Formula; Method; Refractive index at 589 nm including excitonic effects; expt.
monoclinic gallium oxide; G0W0+BSE; 1.940; refractive index 1.9 (β, approximate, near infrared)